tetragonal strontium titanium trioxide, Sc_{Ti} center, charge -1, atom: Sr with 12 O at 2.59 to 2.95 Å, 3.4 Å from the defect by PBEsol ΔSCF on r2SCAN geometries (remark: such values missed their lab check, which had only other elements) -> Sr 3d XPS chemical shift relative to the defect-free host 0.04 eV